Simulation summary

ε-Au3In(100) slab, 4.7 Å film
functional: DFT (PBEsol)
surface energy per unit area: 0.82 J m-2

HfZrSe4 (I-4m2), (100) surface, 7.9 Å film
functional: DFT (PBEsol)
surface energy per unit area: 0.40 J m-2

orthorhombic Ni2Ge(001) slab, 3.6 Å film
functional: DFT-LDA
remark: doubtful: it includes the strain energy of another functional's geometry
surface energy per unit area: 2.30 J m-2

TiSi(010) slab (No. 65), 10.5 Å film
functional: DFT-LDA
remark: doubtful: it includes the strain energy of another functional's geometry
surface energy per unit area: 1.52 J m-2